Crystal; Space group; System; Functional; Remark; Result
ZnCrPO5; #2; neutral oxygen vacancy (site 1 of 3), 32-atom supercell; GGA-PBEsol; -; "net spin moment of the cell 0.000 μB; largest spin moment on one atom 2.456 μB"
Fr2VOF5 (100); #107; t_film = 6.3 Å; HISS+SOC; -; calculated smallest direct gap 5.798 eV
Ba3Pd2Ge4 (110); #12; t_film = 7.9 Å; r2SCAN meta-GGA; -; surface energy 0.75 J/m²
RbBiF6 (11-20); #148; t_film = 3.9 Å; TM; -; ionization potential 9.59 eV
Ag3Cu7 (101); #123; t_film = 8.4 Å; DFT-LDA; -; density of states within about 0.2 eV of the Fermi level 0.315 states/eV per atom
SrGaP (110); #62; t_film = 7.7 Å; HSE06 hybrid DFT; -; electron affinity 2.91 eV
Hf3ZrN4; #187; nitrogen-site carbon (next to 6 Hf), substituted fraction x = 1/16; r2SCAN meta-GGA; -; density of states within about 0.4 eV of the Fermi level 0.234 states/eV per atom
HfPt3S8; #12; ultrathin sheet, 2-layer slab; rVV10; -; electron affinity 5.42 eV
MgCdS2 (100); #115; t_film = 14.2 Å; HSE06 hybrid DFT; -; calculated band gap 3.10 eV
ScPt3Al2; #194; -; GGA-PBEsol; without LO-TO splitting; top optical phonon 334 cm⁻¹
Sn3Te2S2; #12; -; PET-OMAD-S (machine-learned potential); -; lowest optical phonon at the zone centre (negative if imaginary) 51.21 cm⁻¹
CaTl3 (111); #221; t_film = 16.5 Å; DFT-LDA; -; work function 3.77 eV